Computed values

RPBE gives S solute atom at the [0001]-tilt Σ7 (21$\bar{3}$0) symmetric GB in hexagonal close-packed Ru (one solute atom per 0.61 nm²) (remark: the same calculation in r2SCAN missed its lab check) an E$_{seg}$,min (from a bulk Ru substitutional site, negative if bound) of -2.24 eV.